DFT results

monoclinic CuTa2Te4 [P2_1/m, #11] by r2SCAN+rVV10 -> density ρ 9.22 g cm⁻³, formation energy with respect to competing phases 28 meV per atom, E_coh per atom 4.75 eV per atom, total DOS at the Fermi energy 0.37 per eV per atom